First-principles data

r²SCAN predicts that Tl4InF5 in I4 has an electric field gradient Vzz at Tl of -4.18 ×10²¹ V/m², a quadrupole asymmetry parameter for thallium of 0.64, an electric field gradient Vzz at In of -16.8 ×10²¹ V/m², a quadrupole asymmetry parameter for indium of 0.00, a magnitude of the In quadrupole coupling constant of 314 MHz and a highest-frequency In NQR line of 52.4 MHz. r2SCAN+rVV10 predicts that Cs2PdI2Br4 in #139 has a nearest-neighbour Pd–Br distance of 2.46 angstrom, a first-neighbor distance r(I–I) of 2.88 angstrom and a nearest-neighbour Cs–Br distance of 3.75 angstrom. r²SCAN gives bismuth orthoborate (BiBO3) in #160 an effective mass of electrons of 0.54 m_0. HSE predicts that RbSrVS4 in #11 has a calculated minimum direct band gap of 2.46 eV and a calculated band gap including spin-orbit coupling of 2.42 eV. r2SCAN+rVV10 predicts that Rb6I3BrCl2 in #12 has a nearest-neighbour Rb–Cl distance of 3.34 angstrom, a nearest-neighbour Rb–Br distance of 3.42 angstrom and a nearest-neighbour Rb–I distance of 3.57 angstrom. r²SCAN predicts that Sc3TiNb3N8 in #166 has a density of states at the Fermi level of 0.23 per eV per atom. r²SCAN gives Yb3Ir3Ga8 in #71 a Fermi-level density of states g(EF) in the presence of SOC of 1.44 per eV per atom. r²SCAN predicts that CaNi3Ge2 in #194 has a lightness in the CIE L*a*b* color space of 76, an a* value of 2, a b* coordinate in CIELAB colour space of 11 and a CIELAB chroma C* of 11. r²SCAN predicts that Hf2Au8Al in #71 has a hyperbolic spectral bandwidth Δ(ħω) of 0.00 eV and an avg. Im ε_inter for λ from 800 to 2500 nm of 39. r2SCAN shifted to the HSE06 gap gives Er(OH)3 in P63/m a no(589 nm) of 1.74 and a refractive index nc at 589 nm of 1.76. r2SCAN+rVV10 gives Sr2SeBr2F in #72 a 4p orbital population per Se atom (occupied states) of 4.7, a centroid of the occupied Se 4p PDOS (EF = 0) of -1.59 eV, a 4p orbital population per Br atom (occupied states) of 5.7, a centroid of the occupied Br 4p PDOS (EF = 0) of -2.35 eV, a 2p orbital population per F atom (occupied states) of 5.8 and a centroid of the occupied F 2p PDOS (EF = 0) of -4.74 eV. r²SCAN predicts that FeCu3 in #166 has a first-neighbor distance r(Cu–Cu) of 2.53 angstrom and a first-neighbor distance r(Fe–Fe) of 2.53 angstrom.